Simulation summary

| Crystal | Symmetry | Method | Result |
|---|---|---|---|
| PuCd$_3$Na$_4$O$_8$ | R-3m | DFT-r2SCAN | electron density of states mass 6.5 m_e; effective density of conduction states at 300 K 4.2e+20 per cm³; distance to the next conduction band of its spin 0.00 eV; distance to the conduction bottom of the other spin 0.70 eV; hole mass 8.4 m_e; hole density of states mass 12 m_e |
| Na6PtAs2 | R-3m | DFT-r2SCAN | electron density of states mass 1.6 m_e; effective density of conduction states at 300 K 5.3e+19 per cm³; distance to the next conduction band 1.57 eV; hole mass 1.3 m_e; hole density of states mass 2.9 m_e; effective density of valence states at 300 K 1.3e+20 per cm³ |
| FeSrF$_4$ | I4/mcm | r2SCAN+U | electron density of states mass 15 m_e; effective density of conduction states at 300 K 1.5e+21 per cm³; distance to the next conduction band of its spin 0.00 eV; hole density of states mass 38 m_e; effective density of valence states at 300 K 5.8e+21 per cm³; distance to the next valence band of its spin 0.00 eV |
| AmTlBr$_3$ | Cmcm | r2SCAN+rVV10 | electron density of states mass 0.25 m_e; effective density of conduction states at 300 K 3.1e+18 per cm³; distance to the next conduction band of its spin 0.54 eV; distance to the conduction bottom of the other spin 0.34 eV; hole mass 4.7 m_e; hole density of states mass 9.1 m_e |